{"compound": "niobium carbide (NbC)", "space_group": "P6_3/mmc, No. 194", "system": "(0001)-oriented surface, 11.1 Å slab", "method": "DFT (PBE)", "specific surface energy [J m⁻²]": 1.81, "measured": "NbC (Fm-3m): mean surface energy 2.35 J/m²"}
{"compound": "AgAl(10-11)", "space_group": "R-3m, No. 166", "system": "7.7 Å slab", "method": "PET-MAD-S 1.6 (machine-learned potential)", "specific surface energy [J m⁻²]": 0.97}
{"compound": "CoAuSi2(100)", "space_group": "Pmn2_1, No. 31", "system": "7.0 Å slab", "method": "r2SCAN meta-GGA", "specific surface energy [J m⁻²]": 1.41}
{"compound": "PdNi(10-10)", "space_group": "R-3m, No. 166", "system": "5.4 Å slab", "method": "EAM (force field)", "specific surface energy [J m⁻²]": 1.72}
{"compound": "SnGeTe2", "space_group": "Cm", "system": "(010) surface, 4.3 Å film", "method": "DFT (PBEsol)", "specific surface energy [J m⁻²]": 0.27}
{"compound": "MgZnO2", "space_group": "P4/mmm", "system": "(110) surface, 8.6 Å film", "method": "DFT-LDA", "specific surface energy [J m⁻²]": 1.05}
{"compound": "Al4SiO8(001)", "space_group": "C2/m, No. 12", "system": "22.1 Å slab", "method": "DFT-LDA", "remark": "doubtful: it includes the strain energy of another functional's geometry", "specific surface energy [J m⁻²]": 2.43}
{"compound": "Ga3Al2As5", "space_group": "R3m", "system": "(11-20) surface, 6.1 Å film", "method": "PBE+D3(BJ)", "remark": "doubtful: it includes the strain energy of another functional's geometry", "specific surface energy [J m⁻²]": 0.93}
{"compound": "InGaAl2P4(010)", "space_group": "Cm, No. 8", "system": "9.8 Å slab", "method": "vdW-DF-cx", "remark": "doubtful: it includes the strain energy of another functional's geometry", "specific surface energy [J m⁻²]": 1.00}
{"compound": "WSiC2(11-20)", "space_group": "P6_3mc, No. 186", "system": "7.8 Å slab", "method": "DFT (PBE)", "specific surface energy [J m⁻²]": 1.90}
{"compound": "Nb2AsP(100)", "space_group": "Imm2, No. 44", "system": "6.7 Å slab", "method": "DFT (PBE)", "remark": "doubtful: it includes the strain energy of another functional's geometry", "specific surface energy [J m⁻²]": 2.34}
{"compound": "potassium yttrium tetrafluoride (KYF4)", "space_group": "R-3m, No. 166", "system": "(11-20)-oriented surface, 10.1 Å slab", "method": "DFT-LDA", "specific surface energy [J m⁻²]": 0.63}
{"compound": "rock-salt ZnO", "space_group": "Fm-3m", "system": "(001) surface, 12.8 Å film", "method": "r2SCAN meta-GGA", "remark": "doubtful: it includes the strain energy of another functional's geometry", "specific surface energy [J m⁻²]": 0.83}
{"compound": "cubic sodium thiophosphate(001)", "system": "6.9 Å slab", "method": "PBE+D3", "remark": "doubtful: it includes the strain energy of another functional's geometry", "specific surface energy [J m⁻²]": 0.50}
{"compound": "NiAl6", "space_group": "R-3m", "system": "(11-20) surface, 7.1 Å film", "method": "DFT (PBEsol)", "specific surface energy [J m⁻²]": 1.28}
{"compound": "Ti3Nb2N5", "space_group": "Immm", "system": "(001) surface, 22.8 Å film", "method": "LDA (VWN)", "remark": "doubtful: it includes the strain energy of another functional's geometry", "specific surface energy [J m⁻²]": 3.04}
{"compound": "MgCuZnO3", "space_group": "P3m1", "system": "(11-20) surface, 4.8 Å film", "method": "DFT (PBEsol)", "specific surface energy [J m⁻²]": 1.08}
{"compound": "Pb3SSeTe(11-20)", "space_group": "P3m1, No. 156", "system": "10.9 Å slab", "method": "r2SCAN meta-GGA", "remark": "doubtful: it includes the strain energy of another functional's geometry", "specific surface energy [J m⁻²]": 0.39}
{"compound": "β-copper(I) iodide(10-10)", "space_group": "P6_3mc, No. 186", "system": "3.6 Å slab", "method": "SevenNet-0 (machine-learned potential)", "specific surface energy [J m⁻²]": 0.10}
{"compound": "gallium antimonide (GaSb)", "space_group": "I-4m2, No. 119", "system": "(100)-oriented surface, 8.2 Å slab", "method": "DFT-LDA", "remark": "doubtful: it includes the strain energy of another functional's geometry", "specific surface energy [J m⁻²]": 0.57}
{"compound": "ScIn3Te4(100)", "space_group": "I-42m, No. 121", "system": "8.3 Å slab", "method": "DFT (PBEsol)", "remark": "doubtful: it includes the strain energy of another functional's geometry", "specific surface energy [J m⁻²]": 0.18}
{"compound": "cotunnite-type lead fluoride(001)", "system": "11.5 Å slab", "method": "PW91", "remark": "doubtful: it includes the strain energy of another functional's geometry", "specific surface energy [J m⁻²]": 0.16}
{"compound": "rhombohedral LaAlO3", "space_group": "R-3c", "system": "(11-20) surface, 10.7 Å film", "method": "PBE+D3", "remark": "doubtful: it includes the strain energy of another functional's geometry", "specific surface energy [J m⁻²]": 1.67}
{"compound": "ZrHfO4", "space_group": "I-4m2", "system": "(100) surface, 6.0 Å film", "method": "DFT (PBE)", "specific surface energy [J m⁻²]": 0.93}